First-principles data

| crystal | theory | remark | energy of the pair of substitutional Se and a vacancy on Ag sites above the most stable state of Se there [eV] |
|---|---|---|---|
| selenium diffusion along the Σ5 (210)[001] symmetric tilt grain boundary in fcc silver | DFT (r2SCAN) | this method missed its lab check; may depend on the cell's width | 0.09 |